DFT results

formula	space group	method	E<sub>form</sub> [eV per atom]
ThSbAs	P4/nmm	r2SCAN meta-GGA	-1.16
TiP<sub>2</sub>	Pnma	DFT (PBEsol)	-0.96
PbSnS<sub>2</sub>	P2<sub>1</sub>	r2SCAN+rVV10	-0.58
Si<sub>6</sub>IBr<sub>2</sub>	C2/m	r2SCAN+D4	-0.26
Sr<sub>8</sub>H<sub>8</sub>I<sub>5</sub>Br<sub>3</sub>	P4mm	r2SCAN+rVV10	-1.47
Ag<sub>2</sub>ZrTeO<sub>6</sub>	R-3	r2SCAN meta-GGA	-1.60
Mg<sub>3</sub>Ag<sub>12</sub>Cd<sub>3</sub>Al<sub>2</sub>	R32	DFT (PBEsol)	-0.12
Ba<sub>3</sub>SnO<sub>5</sub>	I4cm	r2SCAN+rVV10	-2.61
Li<sub>8</sub>Ta<sub>2</sub>O<sub>5</sub>F<sub>4</sub>	P2/m	r2SCAN+rVV10	-2.73
Ac<sub>2</sub>Pd<sub>5</sub>Ag	I4/mmm	r2SCAN meta-GGA	-0.65
PbYBiSe4	P2/m	r2SCAN+rVV10	-1.09
ScAl<sub>2</sub>C<sub>2</sub>	P-3m1	r2SCAN meta-GGA	-0.44